Calculated properties

Compound; Symmetry; Case; Functional; max. atomic spin moment m_s [μB]
TiMnF6; R-3; -; hybrid DFT (HSE06); 4.641
VNbI6; P-31m; +1.5% uniaxial deformation along [11-20]; DFT (r2SCAN); 2.457